Calculations on the band of the O-H stretch of weakly hydrogen-bonded OH bonded to Hf and Si (one mode per cell) at the reacting site after the step B-O-H* + Hf(NMe2)4 → B-O-Hf(NMe2)3* + HNMe2 (earlier: BCl3 binds at O-H and loses Cl as HCl, then H2O replaces the grafted group's Cl with OH, releasing HCl (twice)) on (101)-oriented alpha-cristobalite SiO2 with 4.9 Q3 Si-OH surface sites per nm² (cell area 1.6 nm²) with rev-vdW-DF2 (remark: such values missed their lab check in r2SCAN+rVV10; the product may have lower forms) yield a harmonic frequency of 3472 1/cm.